DFT results

lead tetrafluorostannate (PbSnF<sub>4</sub>) (C222<sub>1</sub>), -1% biaxial strain in the (010) plane by r²SCAN -> volume 17.2 Å³ per atom